Computed values

GaN (P63mc) with Ge on 2.78% of the N sites (1.2×10²¹ cm⁻³), periodic array of neutral dopants, at the undoped r2SCAN lattice, no spin-orbit coupling by r2SCAN (remark: not checked against measurements; the valence band edge is ill-defined) => computed mean energy of the minority-spin Ge p level in the gap (above the valence band edge) 1.02 eV, computed bottom of the minority-spin Ge p level in the gap (above the valence band edge) 0.67 eV, computed top of the minority-spin Ge p level in the gap (above the valence band edge) 1.51 eV, filling of the minority-spin Ge p level in the gap 67 %, share on Ge of the minority-spin Ge p level in the gap 30 %
Ge-doped GaN (P63mc, 6.25% of N sites substituted, 2.7×10²¹ cm⁻³), neutral dopants on a regular lattice, r2SCAN cell of the dopant-free crystal, SOC off by TASK on r²SCAN geometries (remark: not checked against measurements; the valence band edge is ill-defined) => computed mean energy of the minority-spin Ge p level in the gap (above the valence band edge) 0.62 eV, computed bottom of the minority-spin Ge p level in the gap (above the valence band edge) -0.27 eV, computed top of the minority-spin Ge p level in the gap (above the valence band edge) 1.12 eV, filling of the minority-spin Ge p level in the gap 100 %, share on Ge of the minority-spin Ge p level in the gap 31 %